DFT results

| Crystal | Space group | Case | Theory | Result |
|---|---|---|---|---|
| InGaAs2 | P3m1 | -0.5% (0001) biaxial strain | DFT (PBE) | strain perpendicular to the (0001) plane 0.220 % |
| TiNbGe2Si2 | C2 | - | DFT (PBE) | volume 15 A^3/atom |